Computed values

Q: What does SevenNet-l3i5 (machine-learned potential) give for intermetallic W$_2$Rh in Fd-3m, No. 227?
A: The shear modulus (Hill average) is 103.4 GPa, the Young's modulus (Hill average) is 281.3 GPa, the elastic constant C11 is 421.7 GPa, the elastic constant C12 is 290.7 GPa, the elastic constant C44 is 140.5 GPa and the Poisson's ratio (Hill average) is 0.360.

Task: estimate the MS-B86bl result for BaSrZnGe (barium strontium zinc germanide) in Amm2, No. 38.
Answer: volume 33.4 Å³/atom

Task: estimate the HSE06 hybrid DFT result for Ge$_4$Si$_2$W$_3$ in C2, No. 5.
Answer: volume 14.4 Å³/atom

Q: What does r2SCAN+rVV10 give for F$_3$OW in Cmcm, No. 63 ((100) in-plane biaxial strain of +2.4%) (remark: doubtful: two programs disagree under rVV10)?
A: The lattice constant a is 8.069 Å and the shortest distance from W to its first shell of neighbours is 1.850 Å.

Q: What does r2SCAN-L give for intermetallic Nb$_2$TaIr in P4$_2$/mmc, No. 131?
A: The density of states within about 0.2 eV of the Fermi level is 0.589 states/eV per atom.

Q: What does r2SCAN meta-GGA give for Mg2ZnO3 in P-6m2 (-1% biaxial strain in the (0001) plane)?
A: The lattice constant a is 3.441 Å, the lattice constant c is 12.82 Å, the density is 4.093 g/cm³, the mean distance to the nearest neighbour is 1.987 Å, the shortest distance from Mg to its first shell of neighbours is 1.986 Å and the longest distance from Mg to its first shell of neighbours is 2.153 Å.

Q: What does r2SCAN meta-GGA give for CaBe$_5$P$_4$ (calcium beryllium phosphide) in P-3m1, No. 164?
A: The density is 2.462 g/cm³, the mean distance to the nearest neighbour is 2.293 Å, the lattice constant a is 3.627 Å, the lattice constant c is 12.38 Å and the mean distance from the Be site to its first shell of neighbours is 2.289 Å.

Q: What does r2SCAN meta-GGA give for Ni$_5$Ge (nickel germanide) in C2/m, No. 12?
A: The density of states within about 0.2 eV of the Fermi level is 0.925 states/eV per atom, the spin polarisation near the Fermi level is -54.53 % and the largest spin moment on one atom is 0.486 μB.

Task: estimate the HISS result for CsRb$_2$TlCl$_6$ (cesium rubidium thallium chloride) in R3, No. 146.
Answer: calculated band gap 4.55 eV

Task: estimate the r2SCAN meta-GGA result for Zr2ZnN in R-3m.
Answer: volume 16.1 Å³/atom

Q: What does PET-OMat-S (machine-learned potential) give for intermetallic ZnYSn$_2$ in I4/mmm, No. 139?
A: The shear modulus (Hill average) is 36.27 GPa, the Young's modulus (Hill average) is 90.49 GPa, the elastic constant C11 is 104.1 GPa, the elastic constant C12 is 60.55 GPa, the elastic constant C13 is 23.94 GPa and the elastic constant C33 is 115.0 GPa.

Q: What does r2SCAN meta-GGA give for Ca$_4$Se$_5$Sr$_2$Te in C2, No. 5?
A: The calculated smallest direct gap is 2.923 eV.